Crystal & System & Theory & Remark & Result \\
\hline
clean Co(0001) surface & Cl atom (bonded to Mo) of intact adsorbed MoO2Cl2, coverage 1.19 per nm² & r2SCAN+rVV10 & partly dissociated, with a bond stretched by over 18%; at best metastable, as a reacted form is lower & bond length Cl-Mo 2.30 Å; height above the adsorbate-free surface's top heavy atom 3.7 Å \\
α-cristobalite SiO2(101) with 4.9 Q³ silanols/nm² & Cl atom (in Cl3H2MoO2; bonded to Mo; one of 3 alike) of the adsorbed product of the step O-MoOCl3* + H2O → O-MoCl3(OH)2* (earlier: MoOCl4 binds at O-H and loses Cl as HCl), coverage 0.61 per nm² & r2SCAN+rVV10 & the product may have lower forms & bond length Cl-Mo 2.31 Å; height above the adsorbate-free surface's top heavy atom 2.4 Å \\
a-HfO2 with F coverage of 6.7 nm⁻² & Cl atom (in ClMoO2; bonded to Mo) of reacted MoO2Cl2 (split into ClMoO2 (on Hf and O) and Cl (on Hf)), coverage 0.84 per nm² & r2SCAN+rVV10 & one small patch, and a learned potential made the glass; the surface is metastable, as it has a lower form; other products may be lower & bond length Cl-Mo 2.24 Å; height above the adsorbate-free surface's top heavy atom 1.1 Å \\
clean W(110) surface & Cl atom (in Cl2Mo; bonded to Mo, and to W of the surface; one of 2 alike) of reacted MoCl5 (split into Cl2Mo (on W) and 3 × Cl (on W)), coverage 0.88 per nm² & r2SCAN+rVV10 & other products may be lower & bond length Cl-Mo 2.37 Å; bond length Cl-W (to the surface) 2.55 Å; height above the adsorbate-free surface's top heavy atom 2.6 Å \\
clean NiSi(010) surface (indexed in Pnma with b as the shortest axis) & Cl atom (in Cl3MoO; bonded to Mo) of reacted MoOCl4 (split into Cl3MoO (on Ni and Si) and Cl (on Si)), coverage 0.89 per nm² & r2SCAN+rVV10 & the thin slab distorts; the surface is metastable, as it has a lower form; other products may be lower & bond length Cl-Mo 2.25 Å; height above the adsorbate-free surface's top heavy atom 4.0 Å \\